At the vdW-DF2 level, Sn$_{2}$ZrSe$_{6}$ (space group #148) shows a ΔE$_{f}$ of -0.57 eV atom⁻¹.
According to PBEsol, Ga$_{4}$Al$_{3}$P$_{4}$As$_{3}$ (space group #160) has a ΔE$_{f}$ of -0.42 eV atom⁻¹.
According to r2SCAN, CuPbSb (space group P213) has a ΔE$_{f}$ of 0.12 eV atom⁻¹.
At the PET-OMat-S (machine-learned potential) level, K$_{2}$HgSe$_{2}$ (space group #139) shows a ΔE$_{f}$ of -0.87 eV atom⁻¹.
At the HSE06 level, Mg$_{2}$PdAg (space group #225) (remark: doubtful: it includes the strain energy of another functional's geometry) shows a ΔE$_{f}$ of -0.53 eV atom⁻¹.
According to r2SCAN, In$_{3}$Ga$_{3}$As$_{4}$Bi$_{2}$ (space group #156) has a ΔE$_{f}$ of -0.22 eV atom⁻¹.
According to AM05, TiRuPdPt (space group Pmmm) has a ΔE$_{f}$ of -0.57 eV atom⁻¹.
According to HSE06, Ga$_{2}$BiSbS$_{8}$ (space group #65) has a ΔE$_{f}$ of -0.05 eV atom⁻¹.
At the rev-vdW-DF2 level, Cs$_{2}$TlTaSe$_{4}$ (space group #121) shows a ΔE$_{f}$ of -0.99 eV atom⁻¹.
At the HSE06 level, TiW$_{5}$ (space group #164) shows a ΔE$_{f}$ of -0.05 eV atom⁻¹.
At the MS0 level, CaLa$_{2}$Se$_{3}$ (space group #164) shows a ΔE$_{f}$ of -2.09 eV atom⁻¹.
According to BLYP, HfMo2N (space group Cmmm) has a ΔE$_{f}$ of -0.43 eV atom⁻¹.
At the r²SCAN+rVV10 level, LaNiPtGa (space group R3m) shows a ΔE$_{f}$ of -0.78 eV atom⁻¹.
At the WC level, Mg4ZnSe5 (space group I-4m2) shows a ΔE$_{f}$ of -1.12 eV atom⁻¹.
At the optB86b-vdW level, In3Al2P2Sb3 (space group R3m) (remark: doubtful: it includes the strain energy of another functional's geometry) shows a ΔE$_{f}$ of -0.12 eV atom⁻¹.
According to rSCAN, Cd3AsClI2 (space group No. 6) (remark: doubtful: it includes the strain energy of another functional's geometry) has a ΔE$_{f}$ of -0.71 eV atom⁻¹.
According to LDA, LiAlSe2 (space group I-42d) (remark: doubtful: it includes the strain energy of another functional's geometry) has a ΔE$_{f}$ of -1.07 eV atom⁻¹.
According to SG4, CdIn2PbAs4 (space group I-42m) has a ΔE$_{f}$ of -0.01 eV atom⁻¹.
At the PET-MAD-S 1.6 (machine-learned potential) level, Au$_{5}$In (space group #189) shows a ΔE$_{f}$ of -0.08 eV atom⁻¹.
At the SOGGA level, Ba$_{2}$ScTaO$_{6}$ (space group #123) shows a ΔE$_{f}$ of -3.24 eV atom⁻¹.
At the PET-OMat-S+D3(BJ) (machine-learned potential) level, YScIn2N4 (space group C2/m) shows a ΔE$_{f}$ of -0.94 eV atom⁻¹.
At the N12 level, Ta$_{2}$NbSn$_{3}$Se$_{6}$ (space group #189) shows a ΔE$_{f}$ of -0.66 eV atom⁻¹.
According to HSE06, B$_{3}$AlAsSb$_{3}$ (space group #160) has a ΔE$_{f}$ of 0.30 eV atom⁻¹.
According to MS2, Al$_{5}$Ga (space group #65) (remark: doubtful: it includes the strain energy of another functional's geometry) has a ΔE$_{f}$ of 0.00 eV atom⁻¹.
According to LDA, TiOs2Sn (space group Fm-3m) has a ΔE$_{f}$ of -0.28 eV atom⁻¹.
At the PET-OMat-S (machine-learned potential) level, Ti$_{2}$TaRh (space group #123) shows a ΔE$_{f}$ of -0.42 eV atom⁻¹.
According to HSE06, Ba$_{3}$Mg$_{2}$Cu$_{2}$As$_{4}$ (space group #164) has a ΔE$_{f}$ of -1.00 eV atom⁻¹.
At the PET-MAD-S 1.6 (machine-learned potential) level, GaAl$_{2}$BP$_{4}$ (space group #156) shows a ΔE$_{f}$ of -0.41 eV atom⁻¹.
According to PBEsol, La$_{4}$Ni$_{3}$PtSi$_{4}$ (space group #5) has a ΔE$_{f}$ of -0.84 eV atom⁻¹.
At the BEEF-vdW level, In$_{2}$GaAlAs$_{4}$ (space group #115) shows a ΔE$_{f}$ of -0.29 eV atom⁻¹.
According to r2SCAN, In5As4Sb (space group R3m) has a ΔE$_{f}$ of -0.34 eV atom⁻¹.
At the rMS-RPBEl level, GeBiTe$_{3}$ (space group #148) (remark: doubtful: it includes the strain energy of another functional's geometry) shows a ΔE$_{f}$ of -0.14 eV atom⁻¹.